DFT results

GaBNP (No. 156); PBEsol on HSE06 bands + spin-orbit coupling; one-third of the trace of the electron mobility tensor at 300 K: 1074 cm²/(V s); ab-plane electron mobility μ_e at T = 300 K: 930.6 cm²/(V s); electron mobility parallel to c at 300 K: 1360 cm²/(V s); electron mobility μ_n (avg. in strained plane, T = 300 K): 1145 cm²/(V s); μ_n (300 K, normal to strain plane): 930.6 cm²/(V s); 300 K hole mobility μ_p, avg. over crystal directions: 211.4 cm²/(V s)
In2S2Se (Imm2); PBEsol on HSE06 bands + spin-orbit coupling; one-third of the trace of the electron mobility tensor at 300 K: 209.9 cm²/(V s)
CaMgSe2 (P4/mmm); PBEsol on HSE06 bands + spin-orbit coupling; one-third of the trace of the electron mobility tensor at 300 K: 87.23 cm²/(V s); ab-plane electron mobility μ_e at T = 300 K: 81.83 cm²/(V s); electron mobility parallel to c at 300 K: 98.03 cm²/(V s)
cubic indium(III) nitride, (001) plane strained biaxially by -0.8%; PBEsol on HSE06 bands + spin-orbit coupling; one-third of the trace of the electron mobility tensor at 300 K: 10930 cm²/(V s); electron mobility μ_n (avg. in strained plane, T = 300 K): 11250 cm²/(V s); μ_n (300 K, normal to strain plane): 10290 cm²/(V s); 300 K hole mobility μ_p, avg. over crystal directions: 114.7 cm²/(V s); average hole drift mobility in the plane of strain at 300 K: 119.6 cm²/(V s); p-type carrier mobility at 300 K, perpendicular to the plane of applied strain: 104.7 cm²/(V s); vs expt.: unstrained InN (wurtzite, P63mc): hole mobility 30 cm²/(V s) (300 K); unstrained InN (zincblende, F-43m): electron mobility 220 cm²/(V s) (300 K)
MgZnO2 (P4/mmm), -1% uniaxial strain along [110]; PBEsol on HSE06 bands + spin-orbit coupling; one-third of the trace of the electron mobility tensor at 300 K: 321.3 cm²/(V s); μ_e along the stress axis at 300 K: 326.8 cm²/(V s); average electron mobility perpendicular to the stress at 300 K: 318.5 cm²/(V s)
Ge2Si (I41/amd); PBEsol on HSE06 bands + spin-orbit coupling (remark: doubtful); one-third of the trace of the electron mobility tensor at 300 K: 955.2 cm²/(V s); ab-plane electron mobility μ_e at T = 300 K: 1260 cm²/(V s); electron mobility μ_n (avg. in strained plane, T = 300 K): 803.0 cm²/(V s); μ_n (300 K, normal to strain plane): 1260 cm²/(V s)
SrMg2N2 (strontium magnesium nitride) (No. 164), +0.75% [1-100] uniaxial strain; PBEsol on HSE06 bands + spin-orbit coupling; one-third of the trace of the electron mobility tensor at 300 K: 306.2 cm²/(V s); μ_e along the stress axis at 300 K: 283.9 cm²/(V s); average electron mobility perpendicular to the stress at 300 K: 317.4 cm²/(V s)
Mg3ZnO4 (magnesium zinc oxide) (No. 65), (001) plane strained biaxially by +2.4%; PBEsol on HSE06 bands + spin-orbit coupling; one-third of the trace of the electron mobility tensor at 300 K: 215.7 cm²/(V s); electron mobility μ_n (avg. in strained plane, T = 300 K): 221.4 cm²/(V s); μ_n (300 K, normal to strain plane): 204.3 cm²/(V s)
LiScC (F-43m); PBEsol on HSE06 bands + spin-orbit coupling; one-third of the trace of the electron mobility tensor at 300 K: 266.2 cm²/(V s); μ_e along the stress axis at 300 K: 266.2 cm²/(V s); average electron mobility perpendicular to the stress at 300 K: 266.2 cm²/(V s); 300 K hole mobility μ_p, avg. over crystal directions: 48.08 cm²/(V s); longitudinal hole mobility μ_h (along the stress, T = 300 K): 48.08 cm²/(V s); μ_p (⊥ stress, avg., 300 K): 48.08 cm²/(V s)
Mg2PH (R-3m); PBEsol on HSE06 bands + spin-orbit coupling; one-third of the trace of the electron mobility tensor at 300 K: 125.2 cm²/(V s); ab-plane electron mobility μ_e at T = 300 K: 131.3 cm²/(V s); electron mobility parallel to c at 300 K: 113.0 cm²/(V s); 300 K hole mobility μ_p, avg. over crystal directions: 24.52 cm²/(V s); basal-plane hole mobility at 300 K: 36.76 cm²/(V s); hole mobility along the c axis at 300 K: 0.036 cm²/(V s)
GaBNAs (P-6m2), at 0.5 GPa; PBEsol on HSE06 bands + spin-orbit coupling; one-third of the trace of the electron mobility tensor at 300 K: 1650 cm²/(V s); ab-plane electron mobility μ_e at T = 300 K: 2347 cm²/(V s); electron mobility parallel to c at 300 K: 257.2 cm²/(V s); 300 K hole mobility μ_p, avg. over crystal directions: 705.8 cm²/(V s); basal-plane hole mobility at 300 K: 1007 cm²/(V s); hole mobility along the c axis at 300 K: 103.8 cm²/(V s)
CdSiN2 (No. 122), (001) plane strained biaxially by -0.75%; PBEsol on HSE06 bands + spin-orbit coupling; one-third of the trace of the electron mobility tensor at 300 K: 240.5 cm²/(V s); electron mobility μ_n (avg. in strained plane, T = 300 K): 259.0 cm²/(V s); μ_n (300 K, normal to strain plane): 203.6 cm²/(V s); 300 K hole mobility μ_p, avg. over crystal directions: 38.51 cm²/(V s); average hole drift mobility in the plane of strain at 300 K: 42.81 cm²/(V s); p-type carrier mobility at 300 K, perpendicular to the plane of applied strain: 29.89 cm²/(V s)
Zr-Au-In compound ZrAuIn (No. 216), (111) plane strained biaxially by -0.75%; PBEsol on HSE06 bands + spin-orbit coupling; one-third of the trace of the electron mobility tensor at 300 K: 505.6 cm²/(V s); electron mobility μ_n (avg. in strained plane, T = 300 K): 496.2 cm²/(V s); μ_n (300 K, normal to strain plane): 524.5 cm²/(V s); 300 K hole mobility μ_p, avg. over crystal directions: 100.1 cm²/(V s); average hole drift mobility in the plane of strain at 300 K: 126.2 cm²/(V s); p-type carrier mobility at 300 K, perpendicular to the plane of applied strain: 47.69 cm²/(V s)
YAuSe2 (R-3m); PBEsol on HSE06 bands + spin-orbit coupling; one-third of the trace of the electron mobility tensor at 300 K: 25.36 cm²/(V s); ab-plane electron mobility μ_e at T = 300 K: 23.05 cm²/(V s); electron mobility parallel to c at 300 K: 29.99 cm²/(V s); 300 K hole mobility μ_p, avg. over crystal directions: 91.03 cm²/(V s); basal-plane hole mobility at 300 K: 75.88 cm²/(V s); hole mobility along the c axis at 300 K: 121.3 cm²/(V s)
BaCaTe2 (barium calcium telluride) (No. 166); PBEsol on HSE06 bands + spin-orbit coupling; one-third of the trace of the electron mobility tensor at 300 K: 62.77 cm²/(V s); ab-plane electron mobility μ_e at T = 300 K: 62.22 cm²/(V s); electron mobility parallel to c at 300 K: 63.88 cm²/(V s); 300 K hole mobility μ_p, avg. over crystal directions: 52.32 cm²/(V s); basal-plane hole mobility at 300 K: 47.03 cm²/(V s); hole mobility along the c axis at 300 K: 62.89 cm²/(V s)
MgSnN2 (I-42d), +1% uniaxial strain along [100]; PBEsol on HSE06 bands + spin-orbit coupling; one-third of the trace of the electron mobility tensor at 300 K: 1033 cm²/(V s); μ_e along the stress axis at 300 K: 1039 cm²/(V s); average electron mobility perpendicular to the stress at 300 K: 1029 cm²/(V s)
indium monoxide (InO) (No. 139); PBEsol on HSE06 bands + spin-orbit coupling; one-third of the trace of the electron mobility tensor at 300 K: 719.4 cm²/(V s); ab-plane electron mobility μ_e at T = 300 K: 489.2 cm²/(V s); electron mobility parallel to c at 300 K: 1180 cm²/(V s); 300 K hole mobility μ_p, avg. over crystal directions: 82.52 cm²/(V s); basal-plane hole mobility at 300 K: 8.347 cm²/(V s); hole mobility along the c axis at 300 K: 230.9 cm²/(V s)
InAlPSb (No. 25), (001) plane strained biaxially by -1%; PBEsol on HSE06 bands + spin-orbit coupling; one-third of the trace of the electron mobility tensor at 300 K: 1425 cm²/(V s); electron mobility μ_n (avg. in strained plane, T = 300 K): 1431 cm²/(V s); μ_n (300 K, normal to strain plane): 1413 cm²/(V s); 300 K hole mobility μ_p, avg. over crystal directions: 472.6 cm²/(V s); average hole drift mobility in the plane of strain at 300 K: 558.5 cm²/(V s); p-type carrier mobility at 300 K, perpendicular to the plane of applied strain: 300.6 cm²/(V s)
SnGe2Si5 (No. 111), -1% [001] uniaxial strain; PBEsol on HSE06 bands + spin-orbit coupling (remark: doubtful); one-third of the trace of the electron mobility tensor at 300 K: 3294 cm²/(V s); μ_e along the stress axis at 300 K: 1928 cm²/(V s); average electron mobility perpendicular to the stress at 300 K: 3977 cm²/(V s)
zinc(II) oxide (ZnO); PBEsol on HSE06 bands + spin-orbit coupling; one-third of the trace of the electron mobility tensor at 300 K: 355.1 cm²/(V s); ab-plane electron mobility μ_e at T = 300 K: 384.6 cm²/(V s); electron mobility parallel to c at 300 K: 296.0 cm²/(V s); electron mobility μ_n (avg. in strained plane, T = 300 K): 340.3 cm²/(V s); μ_n (300 K, normal to strain plane): 384.6 cm²/(V s); vs expt.: electron mobility 200 cm²/(V s) (adamantine, 300 K, Hall mobility), electron mobility 150 cm²/(V s) (in the basal plane), electron mobility 96 cm²/(V s) (hexagonal, single crystal, 6.6e+17 carriers per cm³, along c, Hall mobility, hydrothermal, n-type)
BaPH (R3m); PBEsol on HSE06 bands + spin-orbit coupling; one-third of the trace of the electron mobility tensor at 300 K: 42.80 cm²/(V s); ab-plane electron mobility μ_e at T = 300 K: 40.35 cm²/(V s); electron mobility parallel to c at 300 K: 47.70 cm²/(V s); 300 K hole mobility μ_p, avg. over crystal directions: 51.05 cm²/(V s); basal-plane hole mobility at 300 K: 53.44 cm²/(V s); hole mobility along the c axis at 300 K: 46.27 cm²/(V s)
InAlAsSb (No. 25), (100) plane strained biaxially by -3.6%; PBEsol on HSE06 bands + spin-orbit coupling; one-third of the trace of the electron mobility tensor at 300 K: 821.7 cm²/(V s); electron mobility μ_n (avg. in strained plane, T = 300 K): 726.2 cm²/(V s); μ_n (300 K, normal to strain plane): 1013 cm²/(V s); 300 K hole mobility μ_p, avg. over crystal directions: 759.4 cm²/(V s); average hole drift mobility in the plane of strain at 300 K: 997.7 cm²/(V s); p-type carrier mobility at 300 K, perpendicular to the plane of applied strain: 282.6 cm²/(V s)
CdGaPSe (No. 160); PBEsol on HSE06 bands + spin-orbit coupling; one-third of the trace of the electron mobility tensor at 300 K: 1591 cm²/(V s); ab-plane electron mobility μ_e at T = 300 K: 1658 cm²/(V s); electron mobility parallel to c at 300 K: 1457 cm²/(V s); 300 K hole mobility μ_p, avg. over crystal directions: 148.6 cm²/(V s); basal-plane hole mobility at 300 K: 190.1 cm²/(V s); hole mobility along the c axis at 300 K: 65.51 cm²/(V s)
Y2ScInN4 (yttrium scandium indium nitride) (No. 25), -3.6% [001] uniaxial strain; PBEsol on HSE06 bands + spin-orbit coupling; one-third of the trace of the electron mobility tensor at 300 K: 186.9 cm²/(V s); μ_e along the stress axis at 300 K: 273.4 cm²/(V s); average electron mobility perpendicular to the stress at 300 K: 143.6 cm²/(V s); 300 K hole mobility μ_p, avg. over crystal directions: 100.5 cm²/(V s); longitudinal hole mobility μ_h (along the stress, T = 300 K): 200.4 cm²/(V s); μ_p (⊥ stress, avg., 300 K): 50.53 cm²/(V s)
GaAl3N4 (gallium aluminum nitride) (No. 8), (001) plane strained biaxially by -1%; PBEsol on HSE06 bands + spin-orbit coupling; one-third of the trace of the electron mobility tensor at 300 K: 843.8 cm²/(V s); electron mobility μ_n (avg. in strained plane, T = 300 K): 805.2 cm²/(V s); μ_n (300 K, normal to strain plane): 920.9 cm²/(V s); 300 K hole mobility μ_p, avg. over crystal directions: 55.48 cm²/(V s); average hole drift mobility in the plane of strain at 300 K: 62.78 cm²/(V s); p-type carrier mobility at 300 K, perpendicular to the plane of applied strain: 40.89 cm²/(V s); vs expt.: Al0.75Ga0.25N (alloy, P63mc): electron mobility 21.1 cm²/(V s) (film, 9.5e+18 carriers per cm³, n-type, Si-doped)
ScAlN2 (scandium aluminum nitride) (No. 26); PBEsol on HSE06 bands + spin-orbit coupling; one-third of the trace of the electron mobility tensor at 300 K: 75.89 cm²/(V s); 300 K hole mobility μ_p, avg. over crystal directions: 106.7 cm²/(V s)
half-Heusler LiMgP; PBEsol on HSE06 bands + spin-orbit coupling; one-third of the trace of the electron mobility tensor at 300 K: 271.1 cm²/(V s); 300 K hole mobility μ_p, avg. over crystal directions: 48.44 cm²/(V s)
In2AlP3 (P3m1); PBEsol on HSE06 bands + spin-orbit coupling; one-third of the trace of the electron mobility tensor at 300 K: 1920 cm²/(V s); ab-plane electron mobility μ_e at T = 300 K: 1956 cm²/(V s); electron mobility parallel to c at 300 K: 1849 cm²/(V s); 300 K hole mobility μ_p, avg. over crystal directions: 180.6 cm²/(V s); basal-plane hole mobility at 300 K: 238.4 cm²/(V s); hole mobility along the c axis at 300 K: 64.91 cm²/(V s)
ScGaAl2N4 (P-42m), -3% uniaxial strain along [001]; PBEsol on HSE06 bands + spin-orbit coupling; one-third of the trace of the electron mobility tensor at 300 K: 322.1 cm²/(V s); μ_e along the stress axis at 300 K: 327.0 cm²/(V s); average electron mobility perpendicular to the stress at 300 K: 319.7 cm²/(V s)
NaKTe (sodium potassium telluride) (No. 216); PBEsol on HSE06 bands + spin-orbit coupling; one-third of the trace of the electron mobility tensor at 300 K: 65.04 cm²/(V s)
InAl3P4 (indium aluminum phosphide) (No. 38); PBEsol on HSE06 bands + spin-orbit coupling; one-third of the trace of the electron mobility tensor at 300 K: 441.3 cm²/(V s); 300 K hole mobility μ_p, avg. over crystal directions: 204.0 cm²/(V s)
germanium(IV) sulfide (GeS2) (No. 122), -2.4% [110] uniaxial strain; PBEsol on HSE06 bands + spin-orbit coupling; one-third of the trace of the electron mobility tensor at 300 K: 18.42 cm²/(V s); μ_e along the stress axis at 300 K: 15.53 cm²/(V s); average electron mobility perpendicular to the stress at 300 K: 19.86 cm²/(V s); 300 K hole mobility μ_p, avg. over crystal directions: 26.34 cm²/(V s); longitudinal hole mobility μ_h (along the stress, T = 300 K): 22.72 cm²/(V s); μ_p (⊥ stress, avg., 300 K): 28.15 cm²/(V s)